Calculations on an indium dopant on a silicon site in CdLi2SiO4 [Pmn21] (substituted fraction x = 1/4) with MACE-MPA-0+D3(BJ) (machine-learned potential) yield a substitution energy of 6.8 eV. Calculations on a lithium dopant on a titanium site (7-fold site) in Ti5Te4 [I4/m] (substituted fraction x = 1/15) with DFT-PBEsol yield a substitution energy of 0.4 eV. With DFT-r2SCAN, we obtain for a niobium dopant on a hafnium site in Rh3RuHf4 [I4/mmm] (substituted fraction x = 1/16) a substitution energy of 1.4 eV. With DFT-HSE06, we obtain for a silver dopant on an indium site in rock-salt InN (substituted fraction x = 1/16) (remark: doubtful: it includes the strain energy of another functional's geometry) a substitution energy of 3.9 eV. Calculations on N substituting for P (5-fold site) in MoP2 [Cmc21] (1 in 24) with PET-MAD-S 1.6 (machine-learned potential) yield a substitution energy of 1.7 eV. With optB86b-vdW, we obtain for an arsenic dopant on a germanium site (9-fold site) in Pd2Sc3Ge4 [C2/m] (substituted fraction x = 1/12) (remark: doubtful: it includes the strain energy of another functional's geometry) a substitution energy of -0.2 eV. With r²SCAN+rVV10, we obtain for Cl substituting for Se in CsGaSe2 [C2/c] (1 in 16) (remark: doubtful: it includes the strain energy of another functional's geometry) a substitution energy of 0.3 eV. Calculations on a chromium dopant on an iron site (site 2 of 2) in Fe6MnGe [P-6m2] (substituted fraction x = 1/18) with DFT-r2SCAN (remark: doubtful) yield a substitution energy of 0.2 eV. Calculations on a potassium dopant on a barium site (6-fold site) in Ba2Ca2PBiO [I4mm] (substituted fraction x = 1/10) with DFT-r2SCAN (remark: doubtful) yield a substitution energy of 1.7 eV. With SevenNet-0 (machine-learned potential), we obtain for a gallium dopant on a tin site in hexagonal SnTi3 (substituted fraction x = 1/6) a substitution energy of 0.0 eV. Calculations on an indium dopant on an iridium site in Ni7Ir [Fm-3m] (substituted fraction x = 1/4) with DFT-HSE06 yield a substitution energy of 0.1 eV. Calculations on a tin dopant on a lead site (site 2 of 7) in Pb7S3Se3Te [Cm] (substituted fraction x = 1/21) with DFT-r2SCAN yield a substitution energy of 0.6 eV.